Simulation summary

Task: estimate the DFT-HSE06 result for Fe2CoPt [I-4m2].
Answer: magnetic moment 2.17 μB per atom

Task: estimate the DFT-HSE06 result for the (110) surface of Ga2Si2O7 [C2/m] (14.5 Å film).
Answer: electron affinity 4.04 eV

Q: What does DFT-r2SCAN give for a neutral Zn-on-Ag antisite in Ag3Zn3In [P63/m] (relative to the pure elements, supercell of 28 atoms)?
A: The formation energy is 0.24 eV.

Task: estimate the mBEEF result for Zn substituting for Ga in In3GaP2Sb2 [P1] (1 in 4) (remark: doubtful: it includes the strain energy of another functional's geometry).
Answer: substitution energy 0.34 eV

Q: What does DFT-PBEsol give for Pb4Cd2SnTe7 [Cm]?
A: The computed gap between filled and empty levels is 0.017 eV.

Task: estimate the DFT-PBEsol result for a neutral La vacancy defect in MgLa2MoO6 [R-3] (30 atoms per supercell).
Answer: density of states within about 0.4 eV of the Fermi level 0.367 states/eV per atom, spin polarisation near the Fermi level 63.41 %, net spin moment of the cell 3 μB and largest spin moment on one atom 0.768 μB

Task: estimate the HSE12s result for a neutral P vacancy defect (site 2 of 2) in ZrP [R3m] (28 atoms per supercell).
Answer: density of states within about 0.4 eV of the Fermi level 0.302 states/eV per atom

Task: estimate the MACE-MPA-0 (machine-learned potential) result for Sc4Ir2Si [R-3m].
Answer: elastic constant C44 49.58 GPa, Poisson's ratio (Hill average) 0.369, longitudinal speed of sound in a polycrystal 4.432 km/s, transverse speed of sound in a polycrystal 2.022 km/s and elastic Debye temperature 255.0 K

Task: estimate the optB88-vdW result for NbMo3Cu2Al6 [P3m1].
Answer: density of states within about 0.4 eV of the Fermi level 0.446 states/eV per atom

Q: What does DFT-PBEsol give for the Cs2SeCl6(1 1 0) surface [Fm-3m] (t_film = 3.6 Å)?
A: The surface energy is 0.12 J/m².

Task: estimate the HSE12s result for a Cd substitutional on Au in Sc4Ir2Au [R-3m] (1-in-4 replacement).
Answer: density of states within about 0.4 eV of the Fermi level 0.477 states/eV per atom

Q: What does DFT-r2SCAN give for the (100) surface of ZrTaSi [P4/nmm] (3.8 Å film)?
A: The surface energy is 2.46 J/m².

Q: What does DFT-r2SCAN give for a neutral O vacancy in MgScNO [P4/mmm] (32-atom cell, from the pure elements)?
A: The formation energy is 7.06 eV.

Q: What does r2SCAN+rVV10 give for FeNi5 [P4/mmm]?
A: The computed band gap is 0.00 eV.

Q: What does DFT-r2SCAN give for Hf5ZrTi2N4 [P1]?
A: The lattice constant a is 5.247 Å, the lattice constant b is 6.151 Å and the lattice constant c is 6.151 Å.

Q: What does rVV10 give for a S substitutional on Te in V3Te2 [I4/mmm] (1-in-10 replacement)?
A: The density of states within about 0.4 eV of the Fermi level is 0.783 states/eV per atom.